r2SCAN meta-GGA run on YInTeO6 (space group P312) finished: valence-band separation Ev1 − Ev2 = 0.00 eV
r2SCAN meta-GGA run on Cd3BeO4 (space group Pmn21) finished: valence-band separation Ev1 − Ev2 = 0.02 eV
r2SCAN meta-GGA run on LiAgPdCl6 (space group P4_2nm) finished: valence-band separation Ev1 − Ev2 = 0.00 eV
r2SCAN meta-GGA run on CsDy(SO4)2 (space group P-3) finished: valence-band separation Ev1 − Ev2 = 0.00 eV